DFT results

With DFT-r2SCAN, we obtain for CaCdC2O6 (space group R-3, rhombohedral) (cell parameters taken from CaMgC2O6) a lowest optical phonon at the zone centre (negative if imaginary) of -43.65 cm⁻¹, a mean electronic relative permittivity of 2.957, a long-wavelength refractive index (mean over directions) of 1.720 and a birefringence (extraordinary less ordinary index) of -0.197.
Calculations on Nb5Au2 intermetallic (space group I4/mmm, tetragonal) with PET-OMat-S (machine-learned potential) yield a lowest optical phonon at the zone centre (negative if imaginary) of 35.54 cm⁻¹.
With HSE12s, we obtain for PtPdNiGa intermetallic (space group Pmmm, orthorhombic) a theoretical band gap of 0.00 eV.
With DFT-r2SCAN, we obtain for indium chromium nickel selenide (InCr4NiSe8) (space group F-43m, cubic) ([001] axis strained uniaxially by +0.75%) (remark: doubtful: the run may have ended in a false, metastable or unconverged electronic or spin state) a density of states within about 0.4 eV of the Fermi level of 0.279 states/eV per atom and an energy relative to the unstrained cell of -1.382 meV/atom.
With DFT-PBEsol, we obtain for titanium rhodium cobalt germanide (TiRhCoGe) (space group R3m, rhombohedral) ((0001) in-plane biaxial strain of -0.8%) a largest spin moment on one atom of 1.144 μB, an energy relative to the unstrained cell of 1.949 meV/atom and a mean in-plane stress, positive in tension of -2.900 GPa.
Calculations on C9H6AuClN3PS3 (space group P-1) with r²SCAN+D3(BJ) yield a hole mass (harmonic mean over directions) of 1.992 m_e.
Calculations on Sc2S2Te (space group Immm, orthorhombic) with DFT-HSE06 yield a theoretical band gap of 1.63 eV.
Calculations on InAl4Sb4As (space group I-4, tetragonal) with DFT (LDA) yield an energy of formation of -0.20 eV/atom.